{"formula": "cesium auride", "sg": "Pm-3m, cubic", "case": "ε = -2.25% along [111], all other strain components zero", "xc": "HSE06", "calculated minimum direct energy gap [eV]": 1.148}
{"formula": "Sc3Al2InN6", "sg": "C2/m", "case": "on the lattice of Sc3Al2GaN6", "xc": "PBEsol", "calculated minimum direct energy gap [eV]": 0.696}
{"formula": "K2SeO", "sg": "P63mc, hexagonal", "case": "+1.6% strain applied along the [0001] axis", "xc": "PBE+D3", "calculated minimum direct energy gap [eV]": 0.938}
{"formula": "SnSi2O6", "sg": "C222, orthorhombic", "xc": "HSE06@PBE", "calculated minimum direct energy gap [eV]": 5.149}
{"formula": "ZnMg5O6", "sg": "P-3m1, trigonal", "xc": "PBE", "calculated minimum direct energy gap [eV]": 3.550}
{"formula": "NaLaZr2O6", "sg": "P4/mmm", "xc": "TPSS", "calculated minimum direct energy gap [eV]": 3.490}
{"formula": "CaZnCl4", "case": "sheet", "xc": "HSE06@PBE", "calculated minimum direct energy gap [eV]": 5.681}
{"formula": "α-BiB3O6", "sg": "C2", "case": "+2.25% biaxial strain in the (100) plane, other dimensions held", "xc": "PBE", "calculated minimum direct energy gap [eV]": 4.233}